Simulation summary

Crystal	Space group	Method	Volume [Å³/atom]
PtSrH	P6₃/mmc, no. 194	r²SCAN+rVV10	19
Tl2MoSe4	I-42m	r2SCAN	34